With AM05, we obtain for Rh7Sn3 in C2/m (+3% uniaxial strain along [010]) a density of states N(E) averaged over approximately EF ± 0.2 eV of 0.774 states/eV per atom.

With DFT-PBEsol, we obtain for Mg3Sn5 in Pmmm, #47 (remark: doubtful: it relaxed to a cell whose proportions differ from the given one's by over 8%) a density of states N(E) averaged over approximately EF ± 0.2 eV of 0.457 states/eV per atom.

With vdW-DF-cx, we obtain for CuFe2MoPt4 in P4/mmm, #123 a density of states N(E) averaged over approximately EF ± 0.2 eV of 0.664 states/eV per atom, a spin polarization around the Fermi energy of -13.05 % and a maximum spin magnetic moment on a single atom of 2.861 μB.

Calculations on AsGa5P4 in R-3m, #166 with TM yield a density of states N(E) averaged over approximately EF ± 0.2 eV of 0.480 states/eV per atom.

Calculations on PtSn4 in Ccce, #68 ([010]–[001] shear strain: +1.5%) with DFT-PBEsol yield a density of states N(E) averaged over approximately EF ± 0.2 eV of 0.314 states/eV per atom, an E_strain of 0.349 meV atom⁻¹ and a shear stress σs of 0.265 GPa.

Calculations on MoPd in Pmma, #51 (biaxial ε∥ = +1.5%, (100) plane) with OFR2 yield a density of states N(E) averaged over approximately EF ± 0.2 eV of 0.828 states/eV per atom and an average vF of 3.545 10⁵ m/s.

With DFT-HSE06, we obtain for Mo2Sb3 in R-3c, #167 a density of states N(E) averaged over approximately EF ± 0.2 eV of 0.694 states/eV per atom.

Calculations on Nb6PdPt in Pm-3, #200 with DFT-PBEsol (remark: doubtful) yield a density of states N(E) averaged over approximately EF ± 0.2 eV of 1.177 states/eV per atom.